Simulation summary

When an N atom (bonded to 2 C and Si, and to Zr of the surface; one of 2 alike) of intact adsorbed SiH(NMe2)3 on hydroxylated monoclinic ZrO2(-111), with 4.5 bridging OH per nm² (coverage 0.75 per nm²) is calculated with r2SCAN+rVV10 (remark: a bond of the surface opens), the shortest bond length N-C is 1.48 Å, the longest bond length N-C is 1.49 Å, the bond length N-Si is 1.78 Å, the bond length N-Zr (to the surface) is 2.60 Å and the height above the adsorbate-free surface's top heavy atom is 1.1 Å.